Calculated properties

crystal, space group, method, states at the Fermi level [per eV per atom]
tetragonal PdNiLaSb2, "P4/nmm, tetragonal", r2SCAN, 0.34
tetragonal Rh3NiLa2Sb4, "P-4m2, tetragonal", r2SCAN, 0.62
VPdPt, Imm2, r2SCAN, 0.57
hexagonal LaCa6Sr2, "P-6m2, hexagonal", r2SCAN, 0.67
Ti3Ta3Sb2, R32, r2SCAN, 1.12
rhombohedral Au2GeTe, "R-3m, rhombohedral", r2SCAN, 0.45
tetragonal Pd5SiSb, "P4/mmm, tetragonal", r2SCAN, 0.35
tetragonal Ni14CrTi, "P4/mmm, tetragonal", r2SCAN, 1.17
MoFe14Al, Cmmm, r2SCAN, 0.56
monoclinic Cu2GeTe2, "C2/c, monoclinic", r2SCAN+rVV10, 0.014
hexagonal Ni4Hf3Si2, "P-62m, hexagonal", r2SCAN, 0.83
YFe2AlC, Cmcm, r2SCAN, 0.34